Simulation summary

crystal  symmetry  case  functional  remark  result
orthorhombic SnSi7C2Ge6  Imm2, orthorhombic  Cu_i^0 center, vs. pure elements, 32 atoms/cell  SevenNet-0 (machine-learned potential)  doubtful: it relaxed to a cell whose proportions differ from the given one's by over 8%  E_f 0.78 eV
CsHgInCl6  P312  (11-20) surface, 10.1 Å film  DFT-PBEsol  -  E_vac − E_VBM 7.38 eV
tetragonal SrCaCu2F8  I-4, tetragonal  -  DD-r2SCANH  -  theoretical electronic gap between occupied and empty levels 9.060 eV; highest spin moment of any atom 0.886 Bohr magnetons
Ni3GeSe4  I-42m  -  HISS  -  theoretical band gap 0.00 eV